First-principles data

formula & case & method & remark & result \\
\hline
InGaZnO$_4$ (amorphous) & In atom (bonded to 6 O; 3.13 Å from the defect) at an O vacancy holding two H (charge 0; as two H on metals; the missing O was bonded to 2 Ga and 1 Zn; nearest metals Ga at 1.7 Å, Ga at 1.9 Å, Zn at 2.0 Å, Zn at 3.8 Å and In at 3.9 Å) & LAK on r2SCAN geometries & such values missed their lab check, which had only other elements; a learned potential made the glass & ¹¹⁵In quadrupolar coupling constant C_Q 119 MHz \\
In$_2$O$_3$ (amorphous) & In atom (bonded to 6 O; 3.39 Å from the defect) at an O vacancy holding one H (charge -1; as H on metal; the missing O was bonded to 3 In; nearest metals In at 1.4 Å, In at 1.9 Å, In at 2.3 Å, In at 3.1 Å and In at 3.8 Å) & HSE06 on r2SCAN geometries & such values missed their lab check, which had only other elements; a learned potential made the glass; metals trap two of the electrons, and in HSE06 such forms are almost never as stable as charge +1 & ¹¹⁵In quadrupolar coupling constant C_Q 287 MHz \\
a-In–Ga–Zn–O with cation ratio In:Ga:Zn = 2:1:1 & In atom (bonded to 5 O; 2.51 Å from the defect) at interstitial H (charge -1; as a hydroxyl; nearest metals In at 2.5 Å, In at 2.7 Å, Zn at 2.8 Å, Zn at 2.8 Å and In at 2.9 Å) & HSE06 on r2SCAN geometries & such values missed their lab check, which had only other elements; a learned potential made the glass; the structure isn't a minimum in HSE06; metals trap two of the electrons, and in HSE06 such forms are almost never as stable as charge +1; includes a lasting rearrangement of the glass & ¹¹⁵In quadrupolar coupling constant C_Q -211 MHz \\
a-In–Ga–Zn–O with cation ratio In:Ga:Zn = 5:1:3 & In atom (bonded to 4 O; to 5 O without the defect; 2.88 Å from the defect) at interstitial H (charge -1; as a hydroxyl; nearest metals Zn at 2.4 Å, Zn at 2.5 Å, In at 2.5 Å, In at 2.9 Å and In at 3.3 Å) & DFT-r2SCAN & such values missed their lab check, which had only other elements; a learned potential made the glass; it may ionize in a larger cell; metals trap two of the electrons, and in HSE06 such forms are almost never as stable as charge +1; includes a lasting rearrangement of the glass & ¹¹⁵In quadrupolar coupling constant C_Q -151 MHz; quadrupolar asymmetry parameter η$_Q$ 0.77 \\
a-In–Ga–Zn–O with cation ratio In:Ga:Zn = 5:1:6 & In atom (bonded to 5 O at 2.04 to 2.24 Å), sample 3, generated by quenching, no defect introduced & LAK on r2SCAN geometries & such values missed their lab check, which had only other elements; a learned potential made the glass & ¹¹⁵In quadrupolar coupling constant C_Q -143 MHz \\
a-In–Ga–Zn–O with cation ratio In:Ga:Zn = 3:1:2 & In atom (bonded to 6 O at 2.05 to 2.36 Å), sample 2, generated by quenching, no defect introduced & LAK on r2SCAN geometries & such values missed their lab check, which had only other elements; a learned potential made the glass & ¹¹⁵In quadrupolar coupling constant C_Q -232 MHz \\
amorphous indium gallium oxide with an atomic In:Ga ratio of 3:1 & In atom (bonded to 5 O; 2.60 Å from the defect) at interstitial H (charge -1; as a hydroxyl; nearest metals In at 2.4 Å, In at 2.5 Å, In at 2.6 Å, Ga at 2.9 Å and In at 2.9 Å) & DFT-r2SCAN & such values missed their lab check, which had only other elements; a learned potential made the glass; it may ionize in a larger cell; metals trap two of the electrons, and in HSE06 such forms are almost never as stable as charge +1 & ¹¹⁵In quadrupolar coupling constant C_Q -184 MHz; quadrupolar asymmetry parameter η$_Q$ 0.61 \\
a-In–Ga–Zn–O with cation ratio In:Ga:Zn = 2:2:1 & In atom (bonded to 6 O at 2.12 to 2.45 Å), sample 3, generated by quenching, no defect introduced & DFT-r2SCAN & such values missed their lab check, which had only other elements; a learned potential made the glass & ¹¹⁵In quadrupolar coupling constant C_Q 224 MHz; quadrupolar asymmetry parameter η$_Q$ 0.63 \\
amorphous In-Ga oxide (In:Ga = 2:1) & In atom (bonded to 6 O; 3.77 Å from the defect) at an O vacancy (charge +2; the missing O was bonded to 2 In and 1 Ga; nearest metals Ga at 1.8 Å, In at 2.5 Å, In at 2.6 Å, In at 2.9 Å and In at 3.4 Å) & HSE06 on r2SCAN geometries & such values missed their lab check, which had only other elements; a learned potential made the glass; includes a lasting rearrangement of the glass & ¹¹⁵In quadrupolar coupling constant C_Q -175 MHz \\
amorphous indium zinc oxide with an atomic In:Zn ratio of 1:1 & In atom (bonded to 4 O and 1 H; to 5 O without the defect; 1.90 Å from the defect) at interstitial H (charge -1; as H on metal; nearest metals In at 1.7 Å, In at 1.9 Å, In at 2.7 Å, In at 2.8 Å and In at 3.4 Å) & HSE06 on r2SCAN geometries & such values missed their lab check, which had only other elements; a learned potential made the glass; usually not the lowest form at this charge & ¹¹⁵In quadrupolar coupling constant C_Q 271 MHz \\
a-In–Ga–Zn–O with cation ratio In:Ga:Zn = 1:2:1 & In atom (bonded to 5 O; to 6 O without the defect; 3.68 Å from the defect) at an O vacancy holding one H (charge -1; as H on metal; the missing O was bonded to 3 In and 1 Ga; nearest metals Ga at 2.3 Å, In at 2.3 Å, In at 2.4 Å, In at 2.5 Å and Zn at 3.1 Å) & DFT-r2SCAN & such values missed their lab check, which had only other elements; a learned potential made the glass; it may ionize in a larger cell; metals trap two of the electrons, and in HSE06 such forms are almost never as stable as charge +1; includes a lasting rearrangement of the glass & ¹¹⁵In quadrupolar coupling constant C_Q -182 MHz; quadrupolar asymmetry parameter η$_Q$ 0.80 \\
a-In–Ga–Zn–O with cation ratio In:Ga:Zn = 4:2:3 & In atom (bonded to 5 O; 3.79 Å from the defect) at an O vacancy (charge 0; the missing O was bonded to 4 In; nearest metals In at 2.2 Å, In at 2.2 Å, In at 2.4 Å, In at 2.4 Å and In at 3.1 Å) & DFT-r2SCAN & such values missed their lab check, which had only other elements; a learned potential made the glass & ¹¹⁵In quadrupolar coupling constant C_Q -192 MHz; quadrupolar asymmetry parameter η$_Q$ 0.80 \\
a-In–Ga–Zn–O with cation ratio In:Ga:Zn = 1:3:2 & In atom (bonded to 4 O at 2.01 to 2.08 Å), sample 7, generated by quenching, no defect introduced & LAK on r2SCAN geometries & such values missed their lab check, which had only other elements; a learned potential made the glass & ¹¹⁵In quadrupolar coupling constant C_Q -206 MHz \\